Simulation summary

VTa2SiC4 (space group R3m), on the lattice of ZrTa2SiC4 by DFT-r2SCAN → mean nearest-neighbour distance 2.158 Å, average of the 6 shortest interatomic distances from the V site 2.240 Å